DFT results

Task: estimate the r2SCAN result for Mg2N2Ni (Fmmm).
Answer: net spin moment 0.00 μB/atom

Q: What does r2SCAN give for Hg3STe3Zn (R3m)?
A: The cell length a is 8.903 angstrom, the cell length c is 10.88 angstrom, the crystal density is 7.219 g/cm^3 and the average distance from each atom to its closest neighbor is 2.583 angstrom.

Task: estimate the PET-MAD-S 1.6 (machine-learned potential) result for S2TeZn3 (P3m1).
Answer: Hill-averaged shear modulus G_H 31.10 GPa, Young's modulus E in the Hill approximation 80.11 GPa, elastic modulus C11 110.2 GPa, elastic modulus C12 40.71 GPa, elastic modulus C13 35.59 GPa and elastic modulus C33 122.5 GPa

Q: What does HISS+SOC give for stannite Cu2SiTe4Zn (+2.4% biaxial strain in the (100) plane)?
A: The volume is 27.2 Å³ per atom.

Q: What does HSE06 give for As2In3Sb (Pmn21)?
A: The computed energy band gap is 0.00 eV.

Q: What does MACE-MPA-0+D3(BJ) (machine-learned potential) give for F4Rb2V (I4/mmm)?
A: The Hill-averaged shear modulus G_H is 24.21 GPa, the Young's modulus E in the Hill approximation is 60.49 GPa, the Voigt-Reuss-Hill Poisson ratio ν_VRH is 0.249, the polycrystalline longitudinal elastic wave velocity v_l is 4.277 km/s, the shear sound speed (polycrystalline) is 2.473 km/s and the elastic Debye temperature θ_D is 312.7 K.

Task: estimate the HSEsol result for GaAl2P3 (P3m1) (at 2 GPa).
Answer: computed energy band gap 2.11 eV

Q: What does PBEsol give for BiO6Pb2Y (C2/m)?
A: The computed minimum direct energy gap is 1.523 eV.

Q: What does r2SCAN give for ordered CdAs0.25P1.75 (P2)?
A: The volume is 22.8 Å³ per atom.

Task: estimate the PBEsol result for La2O3 (P-3m1) (at 8 GPa).
Answer: static relative permittivity 21.4
As measured, La2O3 (hexagonal, P-3m1) at ambient pressure has a static permittivity of 30.

Task: estimate the r2SCAN+SOC result for AlBe2CuTe4 (I-42m) (at 3 GPa).
Answer: computed energy band gap 1.59 eV

Task: estimate the r2SCAN result for Al2W (Cmcm).
Answer: average DOS within approximately ±0.2 eV of the Fermi level 0.242 states/eV per atom and ħω_p (directional average) 2.247 eV

Q: What does MACE-MPA-0 (machine-learned potential) give for CaIr2Zr (P4/mmm) (-1.5% biaxial strain in the (001) plane)?
A: The volume is 19.1 Å³ per atom.

Q: What does PBEsol give for ZrAuGa (F-43m) (+0.75% uniaxial strain along [001])?
A: The volume is 20.1 Å³ per atom.

Task: estimate the MACE-MPA-0 (machine-learned potential) result for Hf6N2O (P-31m) (at 2.5 GPa).
Answer: lowest optical phonon frequency at Γ (imaginary shown as negative) 88.24 1/cm

Q: What does PBEsol give for AuCuSi (F-43m)?
A: The ΔH_f is -0.02 eV atom⁻¹.